compound & symmetry & system & theory & remark & vacuum work function [eV] \\
\hline
(11$\bar{2}$0) HfZrC$_{2}$ surface & R$\bar{3}$m & 8.2 Å thick & PBEsol & - & 3.69 \\
TaWN2 & Imm2 & (100) surface, 7.3 Å film & PBEsol & - & 4.64 \\
(11$\bar{2}$0) Sc$_{2}$Y surface & R$\bar{3}$m & 5.0 Å thick & PBEsol & - & 3.01 \\
(001) CoFe surface & Imma & 16.1 Å thick & PBE & - & 4.87 \\
(010) ScTaPt$_{2}$ surface & Amm2 & 7.3 Å thick & PBEsol & - & 4.06 \\
(100) Hf$_{2}$TiN$_{3}$ surface & C2/m & 19.9 Å thick & PBEsol & - & 2.59 \\
TiPdSi2 & Pmn21 & (010) surface, 11.4 Å film & PBE+rVV10L & - & 4.66 \\
(110) fcc actinium surface & - & 7.8 Å thick & PBEsol & - & 2.86 \\
BeAlB & - & (110) slab, t ≈ 9 Å, outermost Al atoms replaced with Zn & PBE & - & 4.84 \\
(001) rock-salt cadmium monoxide surface & - & 21.5 Å thick & PBE+D3(BJ) & - & 5.02 \\
Sn$_{2}$Si$_{2}$S$_{4}$Te$_{3}$Se & - & atomically thin sheet & vdW-DF-C09 & doubtful & 4.79 \\
(11$\bar{2}$0) RhCo surface & R$\bar{3}$m & 7.8 Å thick & PBEsol & - & 4.49 \\
(010) LiBC$_{5}$ surface & Amm2 & 3.8 Å thick & PBE & - & 5.68 \\
(001) Sr$_{2}$AgO$_{4}$ surface & I4/mmm & 18.7 Å thick & LDA & - & 4.47 \\
(100) SnSi$_{2}$CGe$_{2}$ surface & I$\bar{4}$m2 & 3.7 Å thick & r2SCAN & doubtful & 4.13 \\
(11$\bar{2}$0) CaAl$_{2}$Si$_{2}$ surface & P$\bar{3}$m1 & 6.2 Å thick & r2SCAN & - & 4.20 \\